| formula | space group | system | method | remark | result |
|---|---|---|---|---|---|
| BaAl2HfO6 | R32 | - | DFT-LDA | - | electron effective mass m* 0.52 m_e |
| HfS2 | - | sheet, +1.5% biaxial strain in its plane | SevenNet-0 (machine-learned potential) | - | strain energy E_s 4.451 meV/atom; mean in-plane 2D stress (positive = tensile) 1.208 N/m |
| ordered Ga₀.₅Al₀.₅Sb₀.₇₅As₀.₂₅ | Fmm2, No. 42 | - | GGA-PBE | - | E_f -0.22 eV/atom |
| ordered Sn₀.₁Si₀.₄Ge₀.₅ | R3m, No. 160 | - | GGA-PBE | doubtful: it includes the strain energy of another functional's geometry | E_f 0.08 eV/atom |